trigonal Fe₂Al(10-11) slab (P-3m1) by r2SCAN -> surface formation energy 2.19 J/m^2
rhombohedral Zr₂VAl₃(02-21) slab (R-3m) by PBEsol -> surface formation energy 1.97 J/m^2
orthorhombic zirconium monosilicide (ZrSi) (Pnma), (3 1 0) surface plane by r2SCAN -> surface formation energy 1.71 J/m^2
orthorhombic SrGeOSe₂(1 0 0) slab (P2₁2₁2₁) by r2SCAN+rVV10 -> surface formation energy 0.65 J/m^2